[DFT-r2SCAN] Y9ScB14O3 (space group P3m1): theoretical band gap = 0.00 eV
[DFT-r2SCAN] InNbO3 (space group R-3): formation energy = -2.29 eV/atom
[r²SCAN+rVV10] TlAgMoS4 (130) (space group I-4) (remark: perhaps lowered by a distortion): surface energy = 0.27 J/m2
[r²SCAN+rVV10] Y6TiF22 (space group P-1): volume = 12.7 Å³/atom
[DFT-r2SCAN] HgGaAsPo (space group P3m1): density = 7.71 g/cm³, energy above competing phases = 162 meV/atom, cohesive energy = 2.18 eV/atom, states at Fermi level = 0.14 per eV per atom
[r²SCAN+DMFT at 600 K with a fixed double counting] HfMnB4 (space group Cmmm): magnetic ions' share of the states at the poorer edge of the gap by DMFT, taken as 0 if there is no gap or a wide band sets it = 0.00 %
[PBEsol+DMFT at 600 K with a fixed double counting, paramagnetic] Lu6MnCo9Si2 (space group P-3m1), double counting: fixed, bands: pbesol, kelvin: 600: paramagnet's gap by DMFT = 0.0 eV, lasting local moment by DMFT = 2.11 μB, instantaneous local moment by DMFT = 2.78 μB
[DFT-r2SCAN] MgSi3S2 (space group R-3m): density = 2.39 g/cm³, energy above competing phases = 33 meV/atom, cohesive energy = 4.34 eV/atom
[DFT-r2SCAN] SrMgPF (space group Pnma): volume = 21.0 Å³/atom
[DFT-r2SCAN] Rb2TlGaO4 (space group I-4): shear modulus = 17 GPa, Young's modulus = 45 GPa
[DFT-r2SCAN] MgSiF6 (space group R-3): bulk modulus = 33 GPa
[r²SCAN+rVV10] Cr2InAs3 (space group Pmm2): theoretical band gap = 0.00 eV